crystal; system; functional; remark; −log Ka at 25 °C
loss of H⁺ and 2 H2O from [Ni(C4H4O6)(H2O)5] to form [Ni(C4H3O6)(H2O)3]⁻ in water; ligand, in any protonation state: L-tartrate; PBE0-D3(BJ)/SMD//B3LYP-D4 with 12 explicit outer waters; "the same calculation in ωB97M-V/SMD missed its lab check; the method's mean absolute error on like measurements is 2.2 log units"; 3.8
the aqueous equilibrium [Ti(H2O)7]⁴⁺ ⇌ [Ti(OH)(H2O)5]³⁺ + H2O + H⁺; -; DLPNO-CCSD(T)/CBS//B3LYP-D4 plus ωB97M-V/SMD solvation with no outer waters and a literature proton hydration energy; "the same calculation in ωB97M-V/SMD missed its lab check; the method's mean absolute error on like measurements is 4.4 log units"; -29.6